Simulation summary

- O penetration TS at CoSi2(110) (Co/Si-terminated), the most weakly bound atom of an adsorbed layer of 9.9 O atoms/nm² (8 per cell), with the others left on the surface, between its most stable site on the surface and that up to 2.15 Å deep: rev-vdW-DF2 (remark: the saddle leads to a state with a displaced host atom) height of O above the clean surface's top atoms -0.55 Å, distance from O to the nearest Si 1.79 Å, distance from O to the nearest other O of the layer 2.28 Å, Bader charge of O -1.66 e
- transition state for diffusion of O into the N-terminated ε-TaN(10-11) surface, the most weakly bound atom of an adsorbed layer of 9.5 O atoms/nm² (8 per cell), with the others left on the surface, between its most stable site up to 2.15 Å deep and that 2.15 to 4.3 Å deep: rev-vdW-DF2 (remark: the layer reconstructs the surface, and other reconstructions may be lower; a whole plane shifted sideways, so it may depend on the slab's size; the saddle leads to a state with a displaced host atom) height of O above the clean surface's top atoms -2.90 Å, distance from O to the nearest Ta 1.95 Å, distance from O to the nearest N 2.31 Å, distance from O to the nearest other O of the layer 2.64 Å, Bader charge of O -1.18 e
- O penetration TS at RuAl(110) (Al/Ru-terminated), the most weakly bound atom of an adsorbed layer of 10.5 O atoms/nm² (8 per cell), with the others left on the surface, between its most stable site on the surface and that up to 2.15 Å deep: rev-vdW-DF2 (remark: the saddle leads to a state with another adatom moved) height of O above the clean surface's top atoms 0.18 Å, distance from O to the nearest Al 1.84 Å, distance from O to the nearest Ru 1.97 Å, distance from O to the nearest other O of the layer 2.62 Å, Bader charge of O -1.15 e
- subsurface interstitial O under the Si/Ti-terminated C54-TiSi2(131) surface, axes a < b < c, the most weakly bound atom of an adsorbed layer of 9.5 O atoms/nm² (7 per cell), with the others left on the surface, most stable site up to 2.15 Å deep: rev-vdW-DF2 height of O above the clean surface's top atoms -0.35 Å, distance from O to the nearest Si 1.79 Å, distance from O to the nearest Ti 2.01 Å, distance from O to the nearest other O of the layer 2.42 Å, Bader charge of O -1.58 e
- O at a subsurface interstitial site of the Si/Ti-terminated Ti5Si3(0001) surface, 2.1 O atoms/nm², most stable site 2.15 to 4.3 Å deep: rev-vdW-DF2 height of O above the clean surface's top atoms -3.85 Å, distance from O to the nearest Ti 2.15 Å, Bader charge of O -1.38 e
- subsurface interstitial O under the Si-terminated IrSi(011) surface, axes b < a < c, the most weakly bound atom of an adsorbed layer of 10.2 O atoms/nm² (8 per cell), with the others left on the surface, most stable site 2.15 to 4.3 Å deep: rev-vdW-DF2 (remark: the layer reconstructs the surface, and other reconstructions may be lower) height of O above the clean surface's top atoms -4.55 Å, distance from O to the nearest Si 1.68 Å, distance from O to the nearest Ir 2.04 Å, distance from O to the nearest other O of the layer 5.24 Å, Bader charge of O -1.52 e
- O* on Al-terminated NiAl(100), 1.5 O atoms/nm², most stable site: rev-vdW-DF2 height of O above the clean surface's top atoms 1.29 Å, distance from O to the nearest Al 1.76 Å, Bader charge of O -1.60 e